compound, theory, remark, result
"non-crystalline silicon tantalum zirconium oxide (Ta/(Si+Ta+Zr) = 0.32, Zr/(Si+Ta+Zr) = 0.24)", r²SCAN+rVV10, a learned potential made the glass; this method failed its lab check; its conductivities tend to be low, Allen–Feldman thermal conductivity κ_AF at T = 100 K 0.345 W/(m K); Allen–Feldman thermal conductivity κ_AF at T = 150 K 0.462 W/(m K); Allen–Feldman thermal conductivity κ_AF at T = 200 K 0.544 W/(m K); Allen–Feldman thermal conductivity κ_AF at T = 250 K 0.605 W/(m K); Allen–Feldman thermal conductivity κ_AF at T = 400 K 0.715 W/(m K); Allen–Feldman thermal conductivity κ_AF at T = 500 K 0.755 W/(m K)
non-crystalline silicon barium oxide (Ba/(Si+Ba) = 0.29), r²SCAN+rVV10, a learned potential made the glass; this method failed its lab check; its conductivities tend to be low, Allen–Feldman thermal conductivity κ_AF at T = 600 K 0.718 W/(m K)
"non-crystalline magnesium hafnium zirconium oxide (Hf/(Mg+Hf+Zr) = 0.31, Zr/(Mg+Hf+Zr) = 0.24)", r²SCAN+rVV10, a learned potential made the glass; this method failed its lab check; its conductivities tend to be low, Allen–Feldman thermal conductivity κ_AF at T = 100 K 0.434 W/(m K); Allen–Feldman thermal conductivity κ_AF at T = 150 K 0.634 W/(m K); Allen–Feldman thermal conductivity κ_AF at T = 200 K 0.781 W/(m K); Allen–Feldman thermal conductivity κ_AF at T = 250 K 0.885 W/(m K); Allen–Feldman thermal conductivity κ_AF at T = 400 K 1.04 W/(m K); Allen–Feldman thermal conductivity κ_AF at T = 500 K 1.09 W/(m K)
"non-crystalline zinc gallium tungsten indium oxide (Ga/(Zn+Ga+W+In) = 0.33, W/(Zn+Ga+W+In) = 0.17, In/(Zn+Ga+W+In) = 0.14)", r²SCAN+rVV10, a learned potential made the glass; this method failed its lab check; its conductivities tend to be low, Allen–Feldman thermal conductivity κ_AF at T = 600 K 0.742 W/(m K)
amorphous Hf71Si29 oxynitride with 43% N, r²SCAN+rVV10, a learned potential made the glass; this method failed its lab check; its conductivities tend to be low, Allen–Feldman thermal conductivity κ_AF at T = 100 K 0.338 W/(m K); Allen–Feldman thermal conductivity κ_AF at T = 150 K 0.467 W/(m K); Allen–Feldman thermal conductivity κ_AF at T = 200 K 0.570 W/(m K); Allen–Feldman thermal conductivity κ_AF at T = 250 K 0.649 W/(m K); Allen–Feldman thermal conductivity κ_AF at T = 400 K 0.787 W/(m K); Allen–Feldman thermal conductivity κ_AF at T = 500 K 0.834 W/(m K)
"non-crystalline gallium indium tin zinc oxide (In/(Ga+In+Sn+Zn) = 0.29, Sn/(Ga+In+Sn+Zn) = 0.29, Zn/(Ga+In+Sn+Zn) = 0.13)", r²SCAN+rVV10, a learned potential made the glass; this method failed its lab check; its conductivities tend to be low, Allen–Feldman thermal conductivity κ_AF at T = 600 K 0.925 W/(m K)
"non-crystalline AlSiZrHfON (18.7 at.% Al, 9 at.% Si, 5.2 at.% Zr, 4.5 at.% Hf, 57 at.% O and 5.6 at.% N)", r²SCAN+rVV10, a learned potential made the glass; this method failed its lab check; its conductivities tend to be low, Allen–Feldman thermal conductivity κ_AF at T = 600 K 1.14 W/(m K)
"non-crystalline Ge–Te–Se (5 at.% Ge, 10 at.% Te and 85 at.% Se)", r²SCAN+rVV10, a learned potential made the glass; this method failed its lab check; its conductivities tend to be low, Allen–Feldman thermal conductivity κ_AF at T = 600 K 0.129 W/(m K)
non-crystalline aluminum sodium oxide (Na/(Al+Na) = 0.35), r²SCAN+rVV10, a learned potential made the glass; this method failed its lab check; its conductivities tend to be low, Allen–Feldman thermal conductivity κ_AF at T = 100 K 0.512 W/(m K); Allen–Feldman thermal conductivity κ_AF at T = 150 K 0.734 W/(m K); Allen–Feldman thermal conductivity κ_AF at T = 200 K 0.886 W/(m K); Allen–Feldman thermal conductivity κ_AF at T = 250 K 0.993 W/(m K); Allen–Feldman thermal conductivity κ_AF at T = 400 K 1.17 W/(m K); Allen–Feldman thermal conductivity κ_AF at T = 500 K 1.22 W/(m K)
non-crystalline zirconium yttrium oxide (Y/(Zr+Y) = 0.07), r²SCAN+rVV10, a learned potential made the glass; this method failed its lab check; its conductivities tend to be low, Allen–Feldman thermal conductivity κ_AF at T = 600 K 1.24 W/(m K)
amorphous Al73La16Ti11 oxide, r²SCAN+rVV10, a learned potential made the glass; this method failed its lab check; its conductivities tend to be low, Allen–Feldman thermal conductivity κ_AF at T = 100 K 0.446 W/(m K); Allen–Feldman thermal conductivity κ_AF at T = 150 K 0.690 W/(m K); Allen–Feldman thermal conductivity κ_AF at T = 200 K 0.879 W/(m K); Allen–Feldman thermal conductivity κ_AF at T = 250 K 1.02 W/(m K); Allen–Feldman thermal conductivity κ_AF at T = 400 K 1.25 W/(m K); Allen–Feldman thermal conductivity κ_AF at T = 500 K 1.33 W/(m K)
"non-crystalline Ge–Sb–Se (26 at.% Ge, 17 at.% Sb and 57 at.% Se)", r²SCAN+rVV10, a learned potential made the glass; this method failed its lab check; its conductivities tend to be low, Allen–Feldman thermal conductivity κ_AF at T = 100 K 0.144 W/(m K); Allen–Feldman thermal conductivity κ_AF at T = 150 K 0.153 W/(m K); Allen–Feldman thermal conductivity κ_AF at T = 200 K 0.157 W/(m K); Allen–Feldman thermal conductivity κ_AF at T = 250 K 0.159 W/(m K); Allen–Feldman thermal conductivity κ_AF at T = 400 K 0.162 W/(m K); Allen–Feldman thermal conductivity κ_AF at T = 500 K 0.162 W/(m K)